At the rev-vdW-DF2 level, the CH$_2$CH$_2$I adsorbate on Ir(111) shows a d$_{min}$(C–Ir), adsorbate C to surface Ir of 2.13 Å, a d$_{min}$(I–Ir), adsorbate I to surface Ir of 2.65 Å, a d$_{max}$(C-H) within the adsorbate of 1.11 Å, an intra-adsorbate C–C bond length of 1.50 Å and a C–I bond length in the adsorbate of 2.21 Å.